## clean (1-102) face of Al2O3 in the alpha phase, surface O atom (bonded to 3 Al, and to Hf of the adsorbate; 0.2 Å above the adsorbate-free surface's top heavy atom; one of 2 alike) beside intact adsorbed HfCl4, coverage 0.82 per nm²
PBEsol ΔSCF on r²SCAN+rVV10 geometries results
remark: its lab check passed, but had no case like this
O 1s core ionization energy (relative to the vacuum level of the surface with no adsorbate, calibrated using one experimental peak): 535.82 eV
ΔBE(O 1s) vs. the substrate peak: -0.31 eV

## hydroxylated wurtzite ZnO(0001) with a bridging OH density of 5.6 × 10¹⁴ cm⁻², surface O atom (bonded to H and 2 Zn; accepting an H bond from O; 0.2 Å above the adsorbate-free surface's top heavy atom) beside the adsorbed product of the step O-H* + InEt3 → O-InEt2* + C2H6, coverage 0.92 per nm²
HSE06 ΔSCF on r²SCAN+rVV10 geometries results
remark: its lab check passed, but had no case like this; the slab has an unscreened polarization field; the slab's own field lowers the top's lines by roughly 0.2 eV against the substrate's; the product may have lower forms
O 1s core ionization energy (relative to the vacuum level of the surface with no adsorbate, calibrated using one experimental peak): 534.40 eV
ΔBE(O 1s) vs. the substrate peak: 1.28 eV

## bare β-Ga2O3(010), O atom (bonded to H and C; donating an H bond to O) of intact adsorbed acetylacetone (enol), coverage 0.73 per nm²
HSE06 ΔSCF on r²SCAN+rVV10 geometries results
remark: its lab check passed, but had no case like this; the surface is metastable, as it has a lower form; at best metastable, as a reacted form is lower; a bond of the surface opens
O 1s core ionization energy (relative to the vacuum level of the surface with no adsorbate, calibrated using one experimental peak): 537.34 eV
ΔBE(O 1s) vs. the substrate peak: 1.05 eV

## SiO2(101) (α-cristobalite, single SiOH: 4.9 nm⁻²), O atom (in CHMnO2; bonded to C; accepting an H bond from O) of the adsorbed product of the step O-Mn(EtCp)* + HCOOH → O-Mn(O2CH)* + EtCpH (earlier: Mn(EtCp)2 binds at O-H and loses EtCp as EtCpH), coverage 0.61 per nm²
PBEsol ΔSCF on r²SCAN+rVV10 geometries results
remark: its lab check passed, but had no case like this; the product may have lower forms
O 1s core ionization energy (relative to the vacuum level of the surface with no adsorbate, calibrated using one experimental peak): 537.77 eV
ΔBE(O 1s) vs. the substrate peak: -0.17 eV